crystal	symmetry	functional	density ρ [g/cm³]	lattice parameter a [Å]
BiY₂SbO₆	R3	r²SCAN	5.781	6.194